DFT results

(110) ScPd6Ga2 surface (C2/m, No. 12), 7.7 Å slab / HISS / workfunction: 4.52 eV
(10-10) Hf3RhAu2Al3 surface (P-62m, No. 189), 17.3 Å slab / DFT-HSE06 / electronic density of states near the Fermi level (within about 0.2 eV): 0.319 states/eV per atom
CsCl-type IrAl / DFT-r2SCAN / electronic density of states near the Fermi level (within about 0.4 eV): 0.332 states/eV per atom
CdZnS2 (Cm, No. 8) / DFT-PBEsol / formation energy per atom: -0.73 eV atom⁻¹
CrHfCN (Cm, No. 8), substitutional vanadium impurity at the Cr site, substituted fraction x = 1/8 / MACE-MPA-0 (machine-learned potential) / energy of substitution: -1.22 eV
RhPd2Cu5 (I4/mmm), neutral Pd vacancy, 32-atom cell / DFT-r2SCAN / electronic density of states near the Fermi level (within about 0.4 eV): 0.863 states/eV per atom
Co3Si4 (C2/m, No. 12) / DFT-HSE06 / theoretical electronic band gap: 0.00 eV
Mo3ReS6Te2 (Pmm2, No. 25), Te(i)⁰, supercell of 24 atoms / GAM / electronic density of states near the Fermi level (within about 0.4 eV): 0.228 states/eV per atom
(100) beta-TiCu4 surface, 6.7 Å slab / EAM (force field) / surface formation energy: 1.62 J/m^2
Nb6NiAu (Pm-3), Pt substituting for Ni, 1 in 4 / DFT-PBEsol / electronic density of states near the Fermi level (within about 0.4 eV): 1.135 states/eV per atom
(110) ScNi2Zn surface (P4/mmm, No. 123), 6.6 Å slab / DFT-PBEsol (remark: doubtful) / electronic density of states near the Fermi level (within about 0.2 eV): 0.404 states/eV per atom
spinel Mg2GeO4, H(O), substituted fraction x = 1/32 / DFT (LDA) / M_tot per cell: 0.999 μB / largest on-site spin moment: 0.291 μB
Na2ZnGe2Se6 (Fmmm), P substituting for Se (2-fold site), 1 in 24 / DD-r2SCANH / theoretical widest band gap in the vicinity of the Fermi level: 1.777 eV / theoretical E_gap (HOMO-LUMO): 1.777 eV / M_tot per cell: 1 μB / largest on-site spin moment: 0.369 μB; vs measured: undoped Na2ZnGe2Se6 (tetragonal): band gap 2.36 eV
(010) InGaB2As4 surface (P1, No. 1), 9.2 Å slab / DFT (LDA) / electron affinity: 4.59 eV
(11-20) MnFe2Co surface (P-6m2, No. 187), 6.1 Å slab / DFT-r2SCAN / electronic density of states near the Fermi level (within about 0.2 eV): 0.731 states/eV per atom / near-EF spin polarization: -59.57 % / largest on-site spin moment: 4.205 μB
Sc3GaAl4N8 (Cm, No. 8), Sr(Sc) (site 1 of 3), substituted fraction x = 1/6 / HISS / theoretical widest band gap in the vicinity of the Fermi level: 2.319 eV / theoretical E_gap (HOMO-LUMO): 2.319 eV / M_tot per cell: 1 μB / largest on-site spin moment: 0.639 μB
Mg3BN3 (P4/mmm), (110) surface, 10.9 Å film / DFT-r2SCAN / surface formation energy: 0.82 J/m^2
(010) MnBSi surface (P21/m, No. 11), 7.1 Å slab / DFT-PBEsol / surface formation energy: 2.73 J/m^2
(010) In2PAs surface (Pmn21, No. 31), 17.0 Å slab / HISS / theoretical electronic band gap: 1.60 eV
RuPt2Ni2Al5 (P4mm, No. 99), Sn(Al) (site 2 of 5), Sn doping level: 10% / DFT-HSE06 / electronic density of states near the Fermi level (within about 0.4 eV): 0.270 states/eV per atom
Ge3Si (R-3, No. 148), Ge(i)⁰, silicon-rich, 64 atoms/cell / MACE-MPA-0 (machine-learned potential) (remark: doubtful: the cell, or its vacuum, may be too small for this result) / E_f: 2.19 eV
NaLiMnBr2Cl2 (Pm, No. 6) / MACE-MPA-0 (machine-learned potential) / bulk modulus: 19 GPa
HfZrS3Te (Pm, No. 6), sheet, 2 ML / rev-vdW-DF2 (remark: doubtful) / workfunction: 5.15 eV
(10-10) CoPd surface (P-3m1, No. 164), 9.1 Å slab / DFT-HSE06 (remark: doubtful: it includes the strain energy of another functional's geometry) / surface formation energy: 1.51 J/m^2
MgTiNi (P4/nmm, No. 129), Vac(Mg)⁰, 24-atom simulation cell, with respect to the elemental phases / DFT-PBEsol / E_f: 1.62 eV
Ba2MgAu (R3m, No. 160), Zn(Mg), substituted fraction x = 1/7 / DFT-PBEsol / energy of substitution: -0.24 eV
NbWCrN3 (Cm), Al substituting for Cr, 1 in 4 / PET-OMat-S (machine-learned potential) / energy of substitution: -1.16 eV
ZrMo2SiC4 (P3m1), (11-20) surface, 6.8 Å film / DFT-r2SCAN / theoretical electronic band gap: 0.00 eV
Mg2IrSi2 (P4/mbm, No. 127), Si(Mg)⁰, 40-atom simulation cell, with respect to the elemental phases / MACE-MPA-0 (machine-learned potential) / E_f: 0.36 eV
Cs2GeBr3Cl2I (Cm, No. 8) / PET-OMat-S (machine-learned potential) / polycrystalline shear wave velocity: 1.032 km s⁻¹ / θD from the mean sound velocity: 101.5 K
BaMgAuGa2 (Imm2, No. 44) / PET-OMAD-S (machine-learned potential) / bulk modulus: 53 GPa
VTaNbC3 (I4mm, No. 107) / DFT-PBEsol / mean atomic volume: 10.4 Å^3/atom